Ca₄AsNTe [Cmcm]; r²SCAN+rVV10; vibrational free energy at 50 K: 35 meV per atom; vibrational free energy at 100 K: 31 meV per atom; vibrational free energy at 200 K: 13 meV per atom; vibrational free energy at 298 K: -16 meV per atom; vibrational free energy at 600 K: -147 meV per atom; vibrational free energy at 1000 K: -379 meV per atom
Cu₂As [P4/nmm]; r2SCAN meta-GGA; vibrational free energy at 50 K: 24 meV per atom; vibrational free energy at 100 K: 19 meV per atom; vibrational free energy at 200 K: -5 meV per atom; vibrational free energy at 298 K: -39 meV per atom; vibrational free energy at 600 K: -190 meV per atom; vibrational free energy at 1000 K: -450 meV per atom
LaRh₂P₂ [P4/nmm]; r2SCAN meta-GGA; vibrational free energy at 50 K: 36 meV per atom; vibrational free energy at 100 K: 33 meV per atom; vibrational free energy at 200 K: 17 meV per atom; vibrational free energy at 298 K: -10 meV per atom; vibrational free energy at 600 K: -133 meV per atom; vibrational free energy at 1000 K: -356 meV per atom
monoclinic copper germanium sulphide; r2SCAN meta-GGA; vibrational free energy at 50 K: 38 meV per atom; vibrational free energy at 100 K: 35 meV per atom; vibrational free energy at 200 K: 18 meV per atom; vibrational free energy at 298 K: -9 meV per atom; vibrational free energy at 600 K: -133 meV per atom; vibrational free energy at 1000 K: -355 meV per atom